Computed values

[PBEsol] Ti4RuFe3 (P4/mmm, tetragonal), (110) surface, 6.3 Å thick: surface energy = 2.86 J/m²
[r2SCAN] Ag9In2Bi (P4/mmm, tetragonal), neutral C_i, 24-atom simulation cell: largest shift of a host atom = 0.214 Å
[vdW-DF-cx] PdNiCu (I4mm, tetragonal), (110) surface, 9.4 Å thick: net moment = 0.26 μB per atom
[r2SCAN] CrAsTe (Pca21, orthorhombic): volume = 21.8 Å³ per atom
[WC] Fe4CoPd2Ni (I4/mmm, tetragonal): calculated band gap = 0.00 eV
[HSE06] hcp Au (P63/mmc, hexagonal), (11-20) surface, 8.6 Å thick (remark: doubtful: the k-mesh, or the interpolation on it, may be too coarse): work function = 4.92 eV [lab value: Au (Fm-3m): work function = 5.1 eV (approximate)]
[r2SCAN] RaMnTeO6 (P312): lattice constant a = 5.123 Å, lattice constant c = 6.006 Å
[PBEsol] CaYAgS3 (P21/m, monoclinic): volume = 21.4 Å³ per atom
[HSE06+D3] gamma′-GaSe, nanosheet, 1L: cleavage energy = 0.19 J/m²
[PET-OMat-S (machine-learned potential)] PdNiTe (Pnma, orthorhombic), (010) surface, 3.7 Å thick: surface energy = 0.64 J/m²
[HSE06] Hf4N5 (I4/m, tetragonal), B_N (4-fold site), sublattice concentration 1/20: substitution energy = 4.19 eV
[TM] Cu3Sn (P63/mmc): density of states within about 0.4 eV of the Fermi level = 0.263 states/eV per atom
[PBEsol] YNb2O6 (C2/m, monoclinic), (010) surface, 3.8 Å thick: work function = 3.75 eV
[MACE-MPA-0 (machine-learned potential)] SrScPd2Al (I-4m2, tetragonal): elastic constant C44 = 25.92 GPa, Poisson's ratio (Hill average) = 0.315, longitudinal speed of sound in a polycrystal = 4.010 km/s, transverse speed of sound in a polycrystal = 2.084 km/s, elastic Debye temperature = 247.6 K
[HSE06] Mg3BePo4 (P-43m, cubic): energy of formation = -0.60 eV per atom
[HSE06] InNbO3, neutral V_Nb in a sheet, 30-atom simulation cell (remark: doubtful): ionization potential = 6.17 eV